First-principles data

r²SCAN+rVV10//rev-vdW-DF2 gives the elementary step Ru(CH2CHCHCH2)(CO)3* → Ru(CO)3* + CH2CHCHCH2* on Ru(0001) at an O precoverage of 10.1 nm⁻² (1.59 nm² surface supercell) (remark: the same calculation in rev-vdW-DF2 missed its lab check on clean surfaces' barriers; the barrier may be too high, as the path starts above the reactants' lowest state; only an estimate, as no saddle converged) an Ea,app (from the gas-phase reactant) of -1.07 eV and an ETS(covered) − ETS(clean), both relative to the gas phase of 3.44 eV. rev-vdW-DF2 predicts that the reaction Ir(MeCp)(chd)* → Ir(MeCp)* + chd* on Ir(211) precovered with 7.7 O per nm² (1.82 nm² cell, chd: 1,3-cyclohexadiene) (remark: this method missed its lab check on clean surfaces' barriers; the barrier may be far too high, as the path may not begin at the reactant's lowest pose; any barrier to entering the layer is left out; DFT didn't follow the whole path) has an Ea,app (from the gas-phase reactant) of -1.35 eV. RPBE//rev-vdW-DF2 gives the elementary step CH3OH* → CH2OH* + H* on (CH3)3CN-covered Mo(321) with 3.0 preadsorbed (CH3)3CN per nm² (1.67 nm² surface supercell) (remark: the layer has a lower arrangement that the search missed; the layer rearranges into a higher form than its reference, and a lower one may exist; the search may have missed a lower arrangement of the layer; any barrier to entering the layer is left out) an Ea,app (from the gas-phase reactant) of 1.34 eV. RPBE//rev-vdW-DF2 predicts that the reaction chd* → cyclo[CH2CHCHCHCHCH]* + H* on Rh(111) precovered with 1.9 (MeCp) per nm² (1.57 nm² cell, chd: 1,3-cyclohexadiene) (remark: any barrier to entering the layer is left out; the saddle is mainly another motion than the bond's breaking) has an Ea,app (from the gas-phase reactant) of 0.34 eV. RPBE//rev-vdW-DF2 predicts that the reaction CuI* → Cu* + I* on Al-terminated θ-CuAl2(001) precovered with 15.7 Al per nm² (1.46 nm² cell) (remark: the surface itself rearranges) has an Ea,app (from the gas-phase reactant) of -2.69 eV and an ETS(covered) − ETS(clean), both relative to the gas phase of -0.56 eV. RPBE//rev-vdW-DF2 predicts that the elementary step SiH3Cl* → SiH3* + Cl* on the Si termination of Mo3Si(110) at 5.9 nm⁻² I precoverage (1.35 nm² surface supercell) has an Ea,app (from the gas-phase reactant) of 2.42 eV. RPBE//rev-vdW-DF2 gives bond scission in Al(C2H5)3* to give Al(C2H5)2* and C2H5* on Al-terminated Al3Ta(110) with a pre-existing Br adlayer of 5.7 atoms per nm² (1.4 nm² surface supercell) (remark: the barrier may be far too high, as the path may not begin at the reactant's lowest pose; the layer rearranges into a higher form than its reference, and a lower one may exist; any barrier to entering the layer is left out; only an estimate, as no saddle converged) an Ea,app (from the gas-phase reactant) of 0.46 eV. r²SCAN+rVV10//rev-vdW-DF2 predicts that the reaction Ru(C6H6)(chd)* → Ru(cyclo[CH2CHCHCHCHCH])(C6H6)* + H* on Al-terminated RuAl(100) precovered with 22.3 Ru per nm² (1.61 nm² cell, chd: 1,3-cyclohexadiene) (remark: the same calculation in rev-vdW-DF2 missed its lab check on clean surfaces' barriers; the barrier may be far too high, as the path may not begin at the reactant's lowest pose; the saddle has no imaginary mode on a rigid slab; the program warned about an electronic state; the search may have missed a lower arrangement of the layer; DFT didn't follow the whole path) has an Ea,app (from the gas-phase reactant) of -5.55 eV. RPBE//rev-vdW-DF2 gives the reaction Ni(CH2CHCH2)(Cp)* → Ni(CH2CCH2)(Cp)* + H* on Si-terminated NiSi2(111) precovered with 5.2 CH2CHCH2 per nm² (1.15 nm² surface supercell) (remark: the layer has a lower arrangement that the search missed; the surface itself rearranges; counts from the reactant's rearranged layer; the top may be too high, as its layer is in a higher form than the reactant's; the search may have missed a lower arrangement of the layer) an Ea,app (from the gas-phase reactant) of 3.95 eV. r²SCAN+rVV10//rev-vdW-DF2 gives the reaction Co(tmeda)Cl2* → Co(CH3N(CH2)CH2CH2N(CH3)CH3)Cl2* + H* on Co/Si-terminated CoSi(100) precovered with 2.6 N(CH3)2 per nm² (1.56 nm² cell, tmeda: tetramethylethylenediamine) (remark: the same calculation in rev-vdW-DF2 missed its lab check on clean surfaces' barriers; the barrier may be far too high, as the path may not begin at the reactant's lowest pose; any barrier to entering the layer is left out; the slab's lower magnetic state isn't used) an Ea,app (from the gas-phase reactant) of -0.24 eV. optB88-vdW//rev-vdW-DF2 gives the reaction MoCl5* → MoCl4* + Cl* on Si-terminated tetragonal MoSi2(112) precovered with 6.5 Cl per nm² (1.24 nm² cell) (remark: the same calculation in rev-vdW-DF2 missed its lab check on clean surfaces' barriers; the barrier may be far too high, as the path may not begin at the reactant's lowest pose; the saddle has no imaginary mode on a rigid slab; the surface itself rearranges; the layer rearranges into a higher form than its reference, and a lower one may exist; may include a further rebuilding of the surface; the saddle is mainly another motion than the bond's breaking; further bonds break past the saddle) an Ea,app (from the gas-phase reactant) of 0.47 eV. r²SCAN+rVV10//rev-vdW-DF2 predicts that the reaction C6H6* → cyclo[CCHCHCHCHCH]* + H* on Si-terminated tetragonal WSi2(112) precovered with 14.5 Si per nm² (1.24 nm² cell) (remark: the same calculation in rev-vdW-DF2 missed its lab check on clean surfaces' barriers; the search may have missed a lower arrangement of the layer) has an Ea,app (from the gas-phase reactant) of 0.02 eV and an ETS(covered) − ETS(clean), both relative to the gas phase of -0.30 eV. optB88-vdW//rev-vdW-DF2 predicts that the reaction Si2H6* → SiH3SiH2* + H* on Ru/Si-terminated CsCl-type RuSi(110) precovered with 6.2 CO per nm² (0.97 nm² cell) (remark: the same calculation in rev-vdW-DF2 missed its lab check on clean surfaces' barriers; the saddle has no imaginary mode on a rigid slab; any barrier to entering the layer is left out; the top lies below the separated reactants or products) has an Ea,app (from the gas-phase reactant) of -0.50 eV. optB88-vdW//rev-vdW-DF2 gives the reaction Co(iPr-dad)2* → Co(CH3CH(CH3)NCHCNCH(CH3)CH3)(iPr-dad)* + H* on Si-terminated CoSi2(111) precovered with 4.0 CH3 per nm² (1.49 nm² cell, iPr-dad: 1,4-diisopropyl-1,4-diazabutadiene) (remark: the same calculation in rev-vdW-DF2 missed its lab check on clean surfaces' barriers; the layer rearranges into a higher form than its reference, and a lower one may exist; any barrier to entering the layer is left out) an Ea,app (from the gas-phase reactant) of -0.53 eV. optB88-vdW//rev-vdW-DF2 predicts that the SiH3Cl* → SiH3* + Cl* step on PtSi(011) with Si termination, axes b < a < c, and 17.7 Pt per nm² preadsorbed (1.58 nm² surface supercell) (remark: the same calculation in rev-vdW-DF2 missed its lab check on clean surfaces' barriers; the path may rise further; only an estimate, as no saddle converged; further bonds break past the saddle; the top lies below the separated reactants or products) has an Ea,app (from the gas-phase reactant) of -0.65 eV. optB88-vdW//rev-vdW-DF2 gives the surface reaction Si2H6(a) → 2 SiH3(a) on Si-terminated NbSi2 (10-12) precovered with 9.1 Cl per square nanometre (1.53 nm² surface supercell) (remark: the same calculation in rev-vdW-DF2 missed its lab check on clean surfaces' barriers; the layer has a lower arrangement that the search missed; the surface itself rearranges; counts from the reactant's rearranged layer; the top may be too high, as its layer is in a higher form than the reactant's; the search may have missed a lower arrangement of the layer; may include a further rebuilding of the surface; getting through the layer probably has a higher barrier; only an estimate, as no saddle converged) an Ea,app (from the gas-phase reactant) of 1.21 eV. optB88-vdW//rev-vdW-DF2 predicts that cyclo[C(CH3)(SiI3)CHCHCHCH]* → (MeCp)* + SiI3* on the Sc/Si-terminated ScSi(010) surface (c < a < b setting) (remark: the same calculation in rev-vdW-DF2 missed its lab check; it probably has a faster way to split; only an estimate, as no saddle converged; a reactant or product has no intact minimum) has an Ea,app (from the gas-phase reactant) of -1.96 eV. RPBE//rev-vdW-DF2 predicts that Rh(CH2CHCH2)(CO)2* → Rh(CO)2* + CH2CHCH2* on CH3-precovered (5.9 nm⁻²) Al/Rh-terminated RhAl(110) (1.01 nm² surface supercell) (remark: the barrier may be too high, as the path starts above the reactants' lowest state; the layer rearranges into a higher form than its reference, and a lower one may exist; the saddle is mainly another motion than the bond's breaking) has an Ea,app (from the gas-phase reactant) of 2.32 eV and an ETS(covered) − ETS(clean), both relative to the gas phase of 3.02 eV. r²SCAN+rVV10//rev-vdW-DF2 gives the reaction Al(C2H5)3* → Al(C2H5)2* + C2H5* on Al-terminated γ-TiAl(110) precovered with 8.8 CH3 per nm² (1.37 nm² surface supercell) (remark: the same calculation in rev-vdW-DF2 missed its lab check on clean surfaces' barriers; the layer has a lower arrangement that the search missed; the surface itself rearranges; the search may have missed a lower arrangement of the layer; may include a further rebuilding of the surface; the layer is metastable; the slab's lower magnetic state isn't used) an Ea,app (from the gas-phase reactant) of 0.26 eV.